[rev-vdW-DF2] atomic Si adsorbed on Si-terminated MnP-type RhSi(011) (axes b < a < c) precovered with 12.6 Si per nm², 1.58 nm² cell (remark: the surface itself rearranges; the search may have missed a lower arrangement of the layer): shortest bond from adsorbate Si to surface Si = 2.39 Å
[r2SCAN] amorphous indium zinc oxide with an atomic In:Zn ratio of 1:3, O atom (bonded to 1 In and 3 Zn at 1.98 to 2.16 Å), defect-free, quenched sample 5 (remark: such values missed their lab check; a learned potential made the glass): quadrupole coupling C_Q of ¹⁷O = -1.98 MHz, field-gradient asymmetry η = 0.84
[r2SCAN] S GB diffusion in bcc Mo (along the Σ3(112)[11̄0] STGB) (remark: this method missed its lab check): migration barrier of the S interstitial or interstitialcy (along [1-10]) = 1.37 eV, migration barrier of the S interstitial or interstitialcy (along [11-1]) = 1.45 eV
[HSE06 on r2SCAN geometries] amorphous indium gallium oxide with an atomic In:Ga ratio of 1:1, O atom (bonded to 2 In and 2 Ga; 2.72 Å from the defect) at an O vacancy (charge +2; the missing O was bonded to 3 In; nearest metals In at 2.7 Å, In at 2.7 Å, Ga at 2.8 Å, In at 2.9 Å and In at 3.2 Å) (remark: such values missed their lab check; a learned potential made the glass): quadrupole coupling C_Q of ¹⁷O = 3.27 MHz
[PBEsol] fluorinated α-Al2O3(0001), with 15.3 bridging F per nm², band of the symmetric Al-F stretch of F bonded to two Al (mixed with the skeletal bend at Al bonded to three F and three O; one mode per cell), 1.4 nm² cell (remark: such values missed their lab check in r2SCAN+rVV10; less sure, as it couples to atoms that were held): harmonic wavenumber = 726 cm-1
[LAK on r2SCAN geometries] In-Ga-Zn oxide (amorphous, 2:3:1 metal atomic ratio), O atom (bonded to 3 Ga; 3.16 Å from the defect) at an O vacancy (charge +2; the missing O was bonded to 1 In and 2 Ga; nearest metals In at 2.0 Å, Ga at 2.3 Å, Ga at 2.5 Å, Ga at 3.5 Å and Ga at 3.7 Å) (remark: such values missed their lab check; a learned potential made the glass; includes a lasting rearrangement of the glass): quadrupole coupling C_Q of ¹⁷O = 4.99 MHz
[RPBE at r2SCAN's lattice] zirconium silicate (space group I4₁/amd), vacancy–P complex (V(Zr)–P(Si)), charge -1, C1 symmetry, local vibrational mode: the 3rd highest of 3 found about its light atoms, in a phonon gap (remark: its lab check passed, but had no case like this): harmonic wavenumber = 699 cm-1
[RPBE ΔSCF on r2SCAN+rVV10 geometries] clean RuAl(110) surface, F atom (bonded to Ta, and to Ru of the surface; one of 2 alike) of intact adsorbed TaF5, coverage 1.00 per nm² (remark: not checked against measurements): core-level F 1s binding-energy shift (relative to F bonded to Ta in gaseous TaF5, a mean over 5 such atoms, after adding the adsorbate-free surface's work function) = -4.00 eV
[LAK with a full core hole on r2SCAN geometries] amorphous indium gallium oxide with an atomic In:Ga ratio of 1:2, O atom (neighbours Ga at 1.83 Å (which has 4 O), Ga at 1.85 Å (4 O), In at 2.09 Å (6 O); 3.5 Å from the defect) at an O vacancy (charge +2; the missing O was bonded to 1 In and 2 Ga; nearest metals In at 2.4 Å, Ga at 2.5 Å, Ga at 2.6 Å, Ga at 2.8 Å and Ga at 3.2 Å), 1 eV broadening, energy scale calibrated to ZnO's measured peak (remark: not checked against measurements; a learned potential made the glass; includes a lasting rearrangement of the glass): peak cross-section of the O K-edge absorption (1st of 3 peaks) = 0.96 Mb, peak cross-section of the O K-edge absorption (2nd of 3 peaks) = 1.09 Mb, peak cross-section of the O K-edge absorption (3rd of 3 peaks) = 0.37 Mb
[DD-r2SCAN] 4H-silicon carbide (space group P6₃mc), P–As complex (P(C)–As(Si)), on the hexagonal site of C and the quasi-cubic site of Si, net spin 0 μB at charge +2 and 1 μB at charge +1, in a metastable form at charge +2 (remark: the same atoms are lower as another defect; one charge is never the lowest (negative U); the pair isn't bound at some charges; such barriers missed their lab check, and real ones can be far lower): classical capture barrier from the configuration-coordinate curves (hole capture at charge +1) = 1.55 eV
[r2SCAN+rVV10] bare (110)-oriented tungsten surface, surface W atom (bonded to 10 W, and to Ga of the adsorbate; level with the adsorbate-free surface's top heavy atom; one of 3 alike) beside the adsorbed product of the step GaMe3 → GaMe2* + Me*, coverage 0.88 per nm² (remark: the product may have lower forms): shortest bond length W-W = 2.67 Å, longest bond length W-W = 3.18 Å, bond length W-Ga (to the adsorbate) = 3.01 Å
[r2SCAN on HSE06 geometries] diamond (carbon), Mg–B complex (Mg(C)–B(C)), charge 0, spin 1/2, about Cs symmetry, nucleus: C with 3 C at 1.48 to 1.50 Å and 1 Mg at 1.92 Å, with the most spin (remark: in a test radical the isotropic part was over 25% off the all-electron value): isotropic ¹³C hyperfine coupling a = 98.3 MHz, axial ¹³C hyperfine coupling b (A∥ = a + 2b) = 54.6 MHz